r²SCAN gives a neutral Ti_Ag center in zirconium titanium silver nitride ZrTi2AgN (space group P4/mmm) (30-atom cell, chemical potentials of the pure elements) a formation energy of 0.10 eV.
r²SCAN predicts that a neutral Hg_Se center (next to 4 Hg) in Hg5CdSe2Te4 (space group Cm) (36-atom cell, chemical potentials of the pure elements) (remark: doubtful: it includes the strain energy of another functional's geometry) has a formation energy of 1.95 eV.
GGA-PBEsol predicts that a neutral V_Se center in silver cadmium aluminum selenide AgCd2AlSe4 (space group I-42m) (32-atom cell, chemical potentials of the pure elements) has a formation energy of 2.59 eV.
HSE gives a neutral Sn_Ir center in intermetallic Sc3Ir2Sn (space group P4/mmm) (24-atom cell, chemical potentials of the pure elements) (remark: doubtful: it includes the strain energy of another functional's geometry) a formation energy of 1.97 eV.
PET-MAD-S 1.6 (machine-learned potential) predicts that a neutral V_Ca center (4-fold site) in calcium tantalum nitride Ca3TaN3 (space group Cmcm) (28-atom cell, chemical potentials of the pure elements) has a formation energy of 3.70 eV.
GGA-PBEsol predicts that a neutral V_Cu center in strontium iron copper oxide Sr3FeCu2O9 (space group P-3) (45-atom cell, chemical potentials of the pure elements) has a formation energy of 3.62 eV.
vdW-DF-cx gives a neutral Ir_Ge center (site 3 of 3) in iridium germanide Ir5Ge7 (space group I4mm) (36-atom supercell, Ge-rich conditions) (remark: doubtful: it includes the strain energy of another functional's geometry) a formation energy of 2.39 eV.
PET-OMat-S (machine-learned potential) predicts that a neutral V_Al center (site 1 of 2) in aluminum tantalum niobium oxide Al2TaNbO8 (space group C2) (24-atom cell, chemical potentials of the pure elements) has a formation energy of 11.44 eV.
r²SCAN gives a neutral As vacancy (next to 3 Rh and 6 Zr) in ZrRhAs (space group P31m) (27-atom cell, from the pure elements) a formation energy of 3.99 eV.
r²SCAN+D3(BJ)+SOC gives a neutral Pd_Pt center (4-fold site) in calcium platinum palladium germanide Ca2Pt3PdGe4 (space group P-4m2) (30-atom cell, chemical potentials of the pure elements) (remark: doubtful: it includes the strain energy of another functional's geometry) a formation energy of 0.19 eV.
vdW-DF-C09 predicts that a neutral V_Pd center in Pd4Hf3Ge2Si2 (space group C2/m) (33-atom cell, chemical potentials of the pure elements) (remark: doubtful: it includes the strain energy of another functional's geometry) has a formation energy of 1.94 eV.
MACE-MPA-0+D3(BJ) (machine-learned potential) predicts that a neutral V_O center (site 2 of 7) in magnesium zinc oxide MgZn6O7 (space group Cm) (28-atom cell, chemical potentials of the pure elements) has a formation energy of 4.84 eV.